DFT results

| Formula | System | Functional | Remark | Bader charge on C in the ground state [e] | QTAIM charge of C in the presence of the core hole, including the hole's charge [e] | Bader electrons gained by the adsorbate upon core-hole creation (overestimates the charge transfer) |
|---|---|---|---|---|---|---|
| amorphous SiO2 with 4.1 Si-CH3 per nm² | C atom (bonded to 3 H and O; C-O 1.43 Å; one of 2 alike) of intact adsorbed Hf(OMe)4, coverage 0.69 per nm² | r2SCAN on r2SCAN+rVV10 geometries | one small patch, and a learned potential made the glass | 0.44 | -0.61 | 0.12 |